Within r2SCAN+rVV10, carbon diselenide (CSe₂) [Pa3̄, no. 205] is found to have a density ρ of 3.205 g/cm³, a nearest-neighbor distance averaged over all atoms of 1.692 angstrom, a lattice parameter a of 7.062 angstrom and a smallest separation between any carbon atom and another atom of 1.692 angstrom.
Within r²SCAN, AlB2-type hafnium diboride is found to have a density ρ of 11.24 g/cm³, a nearest-neighbor distance averaged over all atoms of 2.043 angstrom, a lattice parameter a of 3.134 angstrom, a lattice constant c of 3.477 angstrom and a mean bond length between the Hf site and its 12 nearest neighbours of 2.509 angstrom. When HfB2 (P6/mmm) is measured, the density is 11.2 g/cm³ (hexagonal, theoretical density) and a = 3.142, c = 3.474 Å (C32, Hf-rich).
TlTaF8 [Amm2] was studied in HSE, where its density ρ equals 6.387 g/cm³, its nearest-neighbor distance averaged over all atoms equals 1.991 angstrom, its lattice parameter a equals 7.192 angstrom, its lattice constant b equals 6.544 angstrom, its lattice constant c equals 5.937 angstrom and its mean bond length between the Ta site and its 6 nearest neighbours equals 1.920 angstrom.
mercuric cyanamide (HgCN₂) [R3̄m, no. 166] was studied in r²SCAN, where its density ρ equals 7.034 g/cm³, its nearest-neighbor distance averaged over all atoms equals 1.533 angstrom, its lattice parameter a equals 3.673 angstrom, its lattice constant c equals 14.59 angstrom and its mean bond length between the Hg site and its 6 nearest neighbours equals 2.436 angstrom.
Ni₂Sc₂S₇ [Fd3̄m, no. 227] was studied in r²SCAN, where its density ρ equals 3.730 g/cm³, its nearest-neighbor distance averaged over all atoms equals 2.331 angstrom, its lattice parameter a equals 11.54 angstrom and its mean distance between the S site and its first-shell neighbors equals 2.326 angstrom.
Sr3Ga [P4/mmm] was studied in r²SCAN, where its density ρ equals 3.300 g/cm³, its nearest-neighbor distance averaged over all atoms equals 3.530 angstrom, its lattice parameter a equals 4.014 angstrom, its lattice constant c equals 10.39 angstrom and its mean bond length between the Ga site and its 8 nearest neighbours equals 3.369 angstrom.
Within r²SCAN, Ti2RuFeO6 [Cm] is found to have a density ρ of 4.099 g/cm³, a nearest-neighbor distance averaged over all atoms of 1.870 angstrom, a lattice parameter a of 5.370 angstrom, a lattice constant b of 5.642 angstrom, a lattice constant c of 9.441 angstrom and a β (conventional cell) of 99.10 °.
SnTiCa₂O₆ [Fm3̄m, no. 225] was studied in r²SCAN, where its density ρ equals 4.668 g/cm³, its nearest-neighbor distance averaged over all atoms equals 2.106 angstrom, its lattice parameter a equals 7.871 angstrom and its mean bond length between the Ca site and its 12 nearest neighbours equals 2.783 angstrom.
NaLiSnF6 [P312] was studied in r²SCAN, where its density ρ equals 4.062 g/cm³, its nearest-neighbor distance averaged over all atoms equals 2.019 angstrom, its lattice parameter a equals 5.154 angstrom, its lattice constant c equals 4.667 angstrom and its mean bond length between the Sn site and its 6 nearest neighbours equals 1.987 angstrom.
CdGaFe₆ [P4/mmm, no. 123] was studied in r²SCAN, where its density ρ equals 8.324 g/cm³, its nearest-neighbor distance averaged over all atoms equals 2.582 angstrom, its lattice parameter a equals 3.755 angstrom, its lattice constant c equals 7.320 angstrom and its mean bond length between the Cd site and its 12 nearest neighbours equals 2.676 angstrom.
SrNi3O4 [Pm-3n] was studied in r²SCAN, where its density ρ equals 6.405 g/cm³, its nearest-neighbor distance averaged over all atoms equals 2.013 angstrom, its lattice parameter a equals 5.539 angstrom and its mean bond length between the Sr site and its 8 nearest neighbours equals 2.398 angstrom.
Within r²SCAN, Ag₅LaTe₄ [C2/m, no. 12] is found to have a density ρ of 6.898 g/cm³, a nearest-neighbor distance averaged over all atoms of 2.838 angstrom, a lattice parameter a of 9.191 angstrom, a lattice constant b of 14.75 angstrom, a lattice constant c of 4.669 angstrom and a β (conventional cell) of 115.3 °.